DFT results

When the iron-lithium pair (Fe_Ga–Li_Ga) in hexagonal gallium nitride (charge +1, spin 3, about Cs symmetry, nucleus: Li with 4 N at 1.97 to 2.20 Å, part of the defect, 3.09 Å from the atom with the most spin) is calculated with r2SCAN on HSE06 geometries (remark: may be spin-contaminated), the isotropic ⁷Li hyperfine coupling a is -0.86 MHz, the axial ⁷Li hyperfine coupling b (A∥ = a + 2b) is -0.32 MHz, the quadrupole coupling eQVzz/h of ⁷Li is 0.22 MHz and the net spin on the atom (in its Voronoi cell) is 0.057 electrons.
We ran one-shot HSE06 on r2SCAN+rVV10 orbitals and geometries on a free-standing (111) film of 5 cation layers cut from polar orthorhombic (Pca21) Hf0.5Zr0.5O2 (polar axis c, Hf and Zr in alternate planes, with 4 × (O replaced by NH) on each face per 45 Å² cell) (remark: not checked against measurements; sensitive to the arrangement of H; the k-mesh can miss a band edge) and found that its electron affinity (from the bulk band edge, polarization's negative face) is 1.08 eV.
We ran r²SCAN on an O atom (bonded to 2 In and 1 Ga; 3.26 Å from the defect) at an O vacancy (charge +2; the missing O was bonded to 2 In and 1 Ga; nearest metals Ga at 2.0 Å, In at 2.5 Å, In at 3.0 Å, In at 3.2 Å and Ga at 3.4 Å) in amorphous In-Ga-O with In:Ga = 3:1 (remark: such values missed their lab check; a learned potential made the glass; includes a lasting rearrangement of the glass) and found that its quadrupole coupling C_Q of ¹⁷O is 5.32 MHz and its field-gradient asymmetry η is 0.70.
We ran r²SCAN on N_O near the a-Al₂O₃/a-In₃GaZn₂O₈ interface (interface 1, depth 6.9 Å into a-In₃GaZn₂O₈, CN(Ga) = 1, CN(In) = 1, CN(Zn) = 2) (remark: one site in one model; the glass itself may hold the carrier; includes a wider rearrangement of the stack; not converged with the cell's size; the same calculation in HSE06 missed its lab check) and found that its transition level above valence band of amorphous In3GaZn2O8 (+5/+3) is 0.63 eV and its transition level above valence band of amorphous In3GaZn2O8 (+3/-1) is 0.80 eV.
We ran LAK on r2SCAN geometries on an O atom (bonded to 4 In; to 3 In without the defect; 2.94 Å from the defect) at interstitial H (charge -1; as H on metal; nearest metals In at 1.8 Å, In at 2.1 Å, In at 3.1 Å, Ga at 3.3 Å and Ga at 3.3 Å) in amorphous In-Ga oxide (In:Ga = 1:1) (remark: such values missed their lab check; a learned potential made the glass; usually not the lowest form at this charge; includes a lasting rearrangement of the glass) and found that its quadrupole coupling C_Q of ¹⁷O is -3.89 MHz.
We ran RPBE//rev-vdW-DF2 on the reaction RhF4* → RhF3* + F* on Al/Rh-terminated RhAl(110) precovered with 7.9 C per nm² (1.01 nm² cell) (remark: this method puts whole depositions too far uphill; the surface itself rearranges; the layer rearranges into a lower form than its reference; a bond is so stretched that an adsorbate may be little more than its pieces; an adsorbed state may be short-lived; the layer rearranges into a higher form than its reference, and a lower one may exist; the layer has a lower arrangement that the search missed; may include a further rebuilding of the surface; the layer is metastable) and found that its reaction energy (each species adsorbed separately) is -2.25 eV.
When a Ga vacancy near the GaN(1-100)/SiO₂ interface (at a depth of 0.6 Å in the GaN from interface 2, with 3 N + 1 O as nearest neighbors) is calculated with HSE (remark: one site in one model; this method missed its lab check), the isotropic N-14 hyperfine coupling of the atom with the most spin (charge state 0) is 31.3 MHz.
We ran BEEF-vdW on rev-vdW-DF2 geometries on an ordered monolayer of the carboxylic acid C13H26O2 (R-COOH → RCOO* + ½ H2, R = dodecyl) on bare NiAl(110) (4.33 molecules per nm², 1 per cell) (remark: this kind of calculation missed its lab check; such changes were mostly too negative) and found that its change in work function on coating is -1.73 eV.